HfO2(-111) (monoclinic, chlorinated surface, 9.2 Cl/nm²), reaction Hf(acac)3* + Cl* + Hacac(g) → Hf(acac)4* + HCl(g) at a top Hf atom (originally bonded to 4 O and 3 Cl), in-plane supercell area: 1.31 nm2; RPBE//r2SCAN+rVV10 (remark: not checked against measurements; a state may be metastable; crowded by its periodic images; includes the strain of a crowded layer; may include a rearrangement of the surface); ligand-uptake reaction energy: 0.60 eV
fluorinated α-Al2O3(0001), θ(F) = 15.3 nm⁻², reaction Al(OH)2* + F* + H2O(g) → Al(OH)3* + HF(g) at a top Al atom (originally bonded to 3 O and 3 F), in-plane supercell area: 1.37 nm2; r2SCAN+rVV10 (remark: not checked against measurements); ligand-uptake reaction energy: 0.34 eV
AlF3/α-AlF3(01-12) with one AlF3 unit added, reaction Al(CO)* + CO(g) → Al(CO)2* at the added Al atom (originally bonded to 5 F), in-plane supercell area: 1.92 nm2; r2SCAN+rVV10 (remark: not checked against measurements; a state may be metastable); ligand-uptake reaction energy: -0.26 eV
crystalline SiO2 in the α-cristobalite form, (101) face, with 4.9 F atoms/nm², reaction Si* + F* + HCOOH(g) → Si(HCOO)* + HF(g) at a top Si atom (originally bonded to 3 O and 1 F), in-plane supercell area: 1.63 nm2; HSE06-D3(BJ)//r2SCAN+rVV10 (remark: not checked against measurements); ligand-uptake reaction energy: 0.52 eV
clean (110) facet of rutile-structured SnO2, reaction Sn(CH3COO)2* + CH3COOH(g) → Sn(CH3COO)3* + H* (on O) at a top Sn atom (originally bonded to 5 O), in-plane supercell area: 1.29 nm2; r2SCAN+rVV10 (remark: not checked against measurements; a state may be metastable; sensitive to the slab's thickness); ligand-uptake reaction energy: -1.10 eV
(10-10) surface of fluorinated wurtzite-type ZnO, 11.9 F atoms/nm², reaction Zn(CH3CN)* + CH3CN(g) → Zn(CH3CN)2* at a top Zn atom (originally bonded to 4 F and 1 O), in-plane supercell area: 1.34 nm2; HSE06-D3(BJ)//r2SCAN+rVV10 (remark: not checked against measurements; the surface is metastable, as it has a lower form); ligand-uptake reaction energy: -0.82 eV
beta-ZrF4 (-111), reaction Zr(PMe3)* + PMe3(g) → Zr(PMe3)2* at a top Zr atom (originally bonded to 6 F), in-plane supercell area: 1.80 nm2; RPBE//r2SCAN+rVV10 (remark: not checked against measurements; a state may be metastable); ligand-uptake reaction energy: 0.77 eV
m-HfO2(-111), clean surface, reaction Hf(tfac)3* + Htfac(g) → Hf(tfac)4* + H* (on O) (tfac = trifluoroacetylacetonate) at a top Hf atom (originally bonded to 6 O), in-plane supercell area: 1.31 nm2; RPBE//r2SCAN+rVV10 (remark: not checked against measurements; a state may be metastable; crowded by its periodic images); ligand-uptake reaction energy: -0.16 eV